DFT results

FeCo$_7$ (P4/mmm) by EAM (force field) => average volume per atom 11 A^3/atom
VNbN$_2$ (P3m1) by MACE-MPA-0 (machine-learned potential) (remark: doubtful: it relaxed to a cell whose proportions differ from the given one's by over 8%) => average volume per atom 12 A^3/atom